Calculated properties

Within DFT (r2SCAN), H trapped at a vacancy of C in TaC (space group Fm-3m) (H next to 6 Ta) is found to have a shortest H-Ta distance of 2.31 Å and a distance of H from the nearest ideal C site (a vacated one) of 0.00 Å. H bound to the Ta vacancy in hexagonal TaN (space group P-62m) (lowest-energy Ta site, H coordinated by 3 Ta and 6 N) was studied in DFT (r2SCAN), where its shortest H-Ta distance equals 1.95 Å, its shortest H-N distance equals 2.33 Å, its distance of H from the nearest ideal Ta site (an occupied one) equals 1.94 Å and its distance of H from the nearest vacated Ta site equals 2.0 Å. H trapped at a vacancy of C in Ta2AlC (space group P63/mmc) (H next to 6 Ta) was studied in DFT (r2SCAN), where its shortest H-Ta distance equals 2.17 Å and its distance of H from the nearest ideal C site (a vacated one) equals 0.00 Å.